DFT results

Crystal; Space group; Method; Stokes shift energy of trivalent cerium [eV]
Ca2AlF7; Pnma; PBEsol ΔSCF; 0.12
CsLaP2S6; P21/c; PBEsol ΔSCF; 0.62